DFT results

| Compound | System | Theory | Remark | ¹⁷O quadrupolar coupling constant C_Q [MHz] |
|---|---|---|---|---|
| a-InGaZnO4 model prepared by cooling at 3 K/ps | O atom (bonded to 2 In and 2 Ga at 1.86 to 2.40 Å), defect-free, melt-quenched sample 4 | HSE06 on r2SCAN geometries | such values missed their lab check; a learned potential made the glass | 4.55 |